Within DFT (LDA), ordered AlSe0.5S0.5 (R3m, no. 160) is found to have a lowest optical-branch frequency at the BZ center (negative for an imaginary mode) of 74.39 cm⁻¹.

ScAl3C3 (P63/mmc) was studied in DFT (r2SCAN), where its formation energy per atom equals -0.55 eV/atom.

Within PET-OMAD-S (machine-learned potential), ordered Sc0.875In0.125N (P2/m, no. 10) (uniaxial strain ∥ [001]: -3.6%, transverse dimensions constant) is found to have an E_strained − E_unstrained of 19.09 meV/atom and a uniaxial stress (+ tensile, − compressive) of -15.24 GPa.

Hf2ZrGeO8 (R3m, no. 160) was studied in DFT (r2SCAN), where its unit-cell parameter a equals 3.557 Å, its unit-cell parameter c equals 34.18 Å, its mass density equals 8.628 g/cm^3 and its mean nearest-neighbour (NN) spacing equals 2.110 Å.